First-principles data

Q: What does HSE give for the orthorhombic Ag₂RbCl₃(010) surface (No. 71) (thickness t = 8.2 Å)?
A: The ionisation energy is 6.65 eV.

Task: estimate the r²SCAN result for a neutral Fe vacancy in WMnFe4 (F-43m) (24-atom cell, from the pure elements).
Answer: defect formation energy 1.88 eV

Q: What does r²SCAN give for trigonal NiRuSrO₆ (No. 149)?
A: The net magnetization is 0.22 μB/atom.

Q: What does SevenNet-0 (machine-learned potential) give for the neutral point defect Oᵢ in trigonal K₂GeF₆ (potassium hexafluorogermanate) (No. 164) (27-atom cell, μi = μi(pure element))?
A: The defect formation energy is 2.63 eV.

Q: What does PBEsol+DMFT give for the point defect Bi_S (site 3 of 3) in hexagonal AlMnY₃S₇ (No. 173) (sublattice concentration 1/14) (remark: not the ground state)?
A: The maximum dynamically screened moment of a d shell in the paramagnetic state is 4.559 μB and the maximum equal-time d-shell moment is 4.612 μB.

Task: estimate the r²SCAN result for the (100) surface of Sn2HgBi2 (P4/mbm) (12.9 Å film) (remark: doubtful).
Answer: E_vac − EF 4.09 eV

Q: What does HSE give for the rhombohedral Ni₃Pt(10-10) surface (No. 166) (thickness t = 5.3 Å) (remark: doubtful)?
A: The E_vac − EF is 4.47 eV.

Task: estimate the HSEsol result for the neutral point defect Vac_C (next to 5 Ti and 1 V) in monoclinic VTi₅C₃N₃ (No. 6) (24-atom simulation cell).
Answer: electronic DOS in a window of about ±0.4 eV centered on the Fermi energy 0.332 states/eV per atom

Task: estimate the SCAN result for MgGa2SnN4 (Pmm2).
Answer: electron effective mass m* 0.14 m_e

Task: estimate the r²SCAN result for the orthorhombic InScYN₃(010) surface (No. 59) (thickness t = 11.8 Å).
Answer: E_vac − E_CBM 2.37 eV

Q: What does HISS give for rhombohedral Ni₃Co₆MoTi₂ (No. 160)?
A: The electronic DOS in a window of about ±0.4 eV centered on the Fermi energy is 0.384 states/eV per atom.

Task: estimate the r²SCAN result for the monoclinic PtCo₂(100) surface (No. 12) (thickness t = 15.4 Å).
Answer: electronic DOS in a window of about ±0.2 eV centered on the Fermi energy 0.837 states/eV per atom, spin polarization around the Fermi energy -70.70 % and largest on-site spin moment 2.181 μB

Q: What does MACE-MPA-0 (machine-learned potential) give for monoclinic Cu₂Au₄Ba₃ (No. 12)?
A: The B0 is 41 GPa.

Task: estimate the DFT-LDA result for a substitutional Ti impurity at the I site in orthorhombic CsIO3 (cesium iodate) (Pmn2_1) (substituted fraction x = 1/6).
Answer: total magnetic moment per cell 1 μB and largest on-site spin moment 0.605 μB

Q: What does r²SCAN give for the rhombohedral Co₄Ir₃(11-20) surface (No. 160) (thickness t = 6.6 Å) (remark: doubtful)?
A: The E_vac − EF is 4.58 eV.

Q: What does r²SCAN give for an ultrathin sheet of VMoS₄?
A: The electronic DOS in a window of about ±0.4 eV centered on the Fermi energy is 0.496 states/eV per atom.

Q: What does AM05 give for the point defect Mn_Co (next to 5 Si and 3 V) in rhombohedral Co₂VSi₃ (No. 160) (sublattice concentration 1/8) (remark: doubtful: it includes the strain energy of another functional's geometry)?
A: The ΔE_sub is 1.27 eV.

Task: estimate the HSE06+D3(BJ) result for the point defect Lu_Ti in 1T-titanium diselenide (5.56% Lu substitution).
Answer: electronic DOS in a window of about ±0.4 eV centered on the Fermi energy 0.115 states/eV per atom

Q: What does r²SCAN give for the neutral point defect V_F (site 2 of 2) in rhombohedral Li₂PbF₆ (lithium hexafluoroplumbate) (No. 146) (36-atom cell, μi = μi(pure element))?
A: The defect formation energy is 2.97 eV.

Q: What does GGA-PBEsol give for the (100) surface of AgCuAl2Te4 (I-42m) (15.2 Å film)?
A: The surface energy is 0.80 J m-2.

Q: What does r²SCAN give for the point defect Zr_Nb (site 2 of 2) in hexagonal Nb₃Ta₂CN₄ (No. 187) (sublattice concentration 1/12)?
A: The lattice parameter a is 2.976 Å, the c is 14.37 Å, the average of the 6 shortest interatomic distances from the doping site is 2.276 Å and the relative change in volume per atom is 0.628 %.

Task: estimate the LDA+U result for SrMgCuF8 (Cm) (remark: doubtful: it includes the strain energy of another functional's geometry).
Answer: ΔH_mix relative to Mg₂CuF₈ (C2/m) and Sr₂CuF₈ (C2/m) 27.66 meV/atom

Task: estimate the GGA-PBEsol result for the point defect Ra_Cs (site 2 of 2) in tetragonal FeCsF₄ (No. 129) (sublattice concentration 1/4) (remark: not the ground state; doubtful: the cell's symmetry or starting geometry may have kept it from a lower structure).
Answer: ΔE_sub -3.24 eV

Task: estimate the r²SCAN result for the (11-20) surface of Mn2AuN (R-3m) (5.7 Å film) (remark: doubtful: it includes the strain energy of another functional's geometry).
Answer: surface energy 1.48 J m-2